Task: estimate the HSE06 on r2SCAN geometries result for an O atom (neighbours Ga at 1.84 Å (which has 4 O), In at 2.12 Å (4 O), In at 2.18 Å (5 O); 3.22 Å from the defect) at an O vacancy with one H 2.3 Å away (charge 0; as H on metal; the missing O was bonded to 4 In; the metals nearest to the vacant site are In at 1.9 Å, In at 2.3 Å, In at 2.6 Å, In at 2.8 Å and In at 3.5 Å) in amorphous In-Ga-Zn oxide (In:Ga:Zn = 2:1:1) (remark: not checked against measurements; a learned potential made the glass; this form is never the stable one in HSE06).
Answer: ¹⁷O a_iso -61.8 MHz, smallest-magnitude principal value of the ¹⁷O hyperfine tensor -52.1 MHz, principal value of A(¹⁷O) with the second-largest magnitude -52.4 MHz and largest-magnitude principal value of the ¹⁷O hyperfine tensor -80.9 MHz

Q: What does LAK on r2SCAN geometries give for an O atom (neighbours Ga at 1.84 Å (which has 3 O), Ga at 1.94 Å (5 O), Zn at 2.12 Å (4 O); 2.99 Å from the defect) at an O vacancy (charge +1; the missing O was bonded to 3 Ga and 1 Zn; nearest metals Ga at 1.7 Å, Ga at 1.9 Å, Ga at 2.3 Å, Zn at 2.4 Å and Ga at 3.1 Å) in amorphous Ga-Zn oxide (Ga:Zn = 1:2) (remark: not checked against measurements; a learned potential made the glass; this form is never the stable one in HSE06)?
A: The ¹⁷O a_iso is -27.1 MHz, the smallest-magnitude principal value of the ¹⁷O hyperfine tensor is -16.6 MHz, the principal value of A(¹⁷O) with the second-largest magnitude is -17.2 MHz and the largest-magnitude principal value of the ¹⁷O hyperfine tensor is -47.4 MHz.

Task: estimate the r²SCAN result for an O atom (neighbours Ga at 1.85 Å (which has 3 O), Zn at 1.99 Å (4 O), In at 2.22 Å (6 O); 2.9 Å from the defect) at an O vacancy with one H 3.6 Å away (charge 0; as H on metal; the missing O was bonded to 3 In and 1 Ga; the metals nearest to the vacant site are Zn at 1.7 Å, Ga at 1.8 Å, In at 2.5 Å, Zn at 2.9 Å and Zn at 3.5 Å) in amorphous In-Ga-Zn oxide (In:Ga:Zn = 3:1:2) (remark: not checked against measurements; a learned potential made the glass; this form is never the stable one in HSE06).
Answer: ¹⁷O a_iso -51.6 MHz, smallest-magnitude principal value of the ¹⁷O hyperfine tensor -40.9 MHz, principal value of A(¹⁷O) with the second-largest magnitude -41.2 MHz and largest-magnitude principal value of the ¹⁷O hyperfine tensor -72.8 MHz

Task: estimate the LAK on r2SCAN geometries result for an O atom (neighbours Zn at 1.87 Å (which has 3 O), Ga at 1.88 Å (4 O), In at 2.01 Å (5 O); 4.05 Å from the defect) at an O vacancy holding one H (charge 0; as H on metal; the missing O was bonded to 2 In, 1 Ga and 1 Zn; nearest metals Ga at 1.8 Å, In at 2.0 Å, In at 2.5 Å, Zn at 2.6 Å and In at 3.2 Å) in amorphous InGaZnO4 of low density (5.53 g/cm³) (remark: not checked against measurements; a learned potential made the glass; this form is never the stable one in HSE06).
Answer: ¹⁷O a_iso -44.7 MHz, smallest-magnitude principal value of the ¹⁷O hyperfine tensor -31.9 MHz, principal value of A(¹⁷O) with the second-largest magnitude -32.5 MHz and largest-magnitude principal value of the ¹⁷O hyperfine tensor -69.8 MHz